DFT results

r²SCAN run on WSi2 in I4/mmm, tetragonal, decohesion between adjacent (101) planes, C11b structure, cleaved between layers 0.98 Å apart, both surfaces Si-terminated finished: rigid separation energy (at a rigid opening of 1.05 Å) = 3.412 J/m², rigid separation energy (at a rigid opening of 1.4 Å) = 4.076 J/m², rigid separation energy (at a rigid opening of 1.9 Å) = 4.450 J/m², rigid separation energy (at a rigid opening of 2.6 Å) = 4.664 J/m², rigid separation energy (at a rigid opening of 3.6 Å) = 4.789 J/m², rigid separation energy (rigidly separated, far apart) = 4.846 J/m²
r²SCAN run on amorphous oxide with a metal composition of In:Ga:Zn = 2:2:1, O atom (bonded to 3 In and 1 Ga; to 2 In and 1 Ga without the defect; 2.52 Å from the defect) at interstitial H (charge -1; as H on metal; nearest metals In at 1.9 Å, In at 2.0 Å, Zn at 2.5 Å, Ga at 2.7 Å and Zn at 3.1 Å) (remark: such values missed their lab check; a learned potential made the glass; usually not the lowest form at this charge; includes a lasting rearrangement of the glass) finished: quadrupole coupling C_Q of ¹⁷O = 3.79 MHz, field-gradient asymmetry η = 0.61
HSE06 on r²SCAN geometries run on InGaZnO4 (amorphous, low density, 5.53 g/cm³), O atom (bonded to 2 In, 1 Ga and 1 Zn; 3.21 Å from the defect) at an O vacancy (charge 0; the missing O was bonded to 1 In, 1 Ga and 2 Zn; nearest metals In at 1.9 Å, Zn at 2.0 Å, Zn at 2.2 Å, Ga at 2.3 Å and Zn at 3.6 Å) (remark: such values missed their lab check; a learned potential made the glass) finished: quadrupole coupling C_Q of ¹⁷O = 4.66 MHz
r²SCAN molecular dynamics run on α-cristobalite SiO2(101) with 4.9 single silanols per nm², then modified (added HCl: 0.6 per nm²), recoil ejection of Cl from the surface, T = 0 K, cell area A = 1.63 nm², E_recoil = 6.793 eV, outward and ⊥ surface, Cl bound to 1 surface Si, height −1.59 Å relative to the topmost atom, single trajectory finished: force pulling the Cl back (at 101.79 fs) = 0.30 eV/Å
RPBE ΔSCF on r²SCAN+rVV10 geometries run on Ru(0001) surface with a 1/4 ML p(2×2) oxygen adlayer in hcp hollow sites, C atom (bonded to H, O and C) of intact adsorbed MeCHO, 0.99 nm⁻² coverage finished: core-level C 1s binding energy (from the Fermi level, calibrated to one measured line) = 285.40 eV
rev-vdW-DF2 run on substitutional vanadium (V on S) in free-standing 1L 2H-MoS2 (remark: not checked against measurements) finished: formation energy when neutral (from bcc V and α-S) = 4.04 eV
one-shot HSE06 on r²SCAN+rVV10 orbitals and geometries run on free-standing (001) slab of polar orthorhombic (Pca21) HfO2 with 6 cation layers, polar along c, added Cl⁻/H⁺ ion pairs at 1 per 26 Å² cell, anion on the positive face and cation on the negative (remark: this method missed its lab check; sensitive to the arrangement of H; the k-mesh can miss a band edge) finished: ionisation energy (from the bulk band edge, polarization's positive face) = 8.03 eV, ionisation energy (from the bulk band edge, polarization's negative face) = 7.64 eV
r²SCAN+rVV10 run on borophosphosilicate glass with three B and two P to 14 Si (modelled as Si28B6P4O75), reaction Si-O + H2 → Si-H + H-O of one molecule with one Si-O bond, at one 1.62 Å bond picked as typical, with the attacked Si bonded to 4 O, and the leaving O to 2 Si at an angle of 136° to the bond (remark: not checked against measurements; the glass is a bond-switching model) finished: energy of the molecule beside the bond before it reacts (relative to the free gas and the empty glass) = 0.18 eV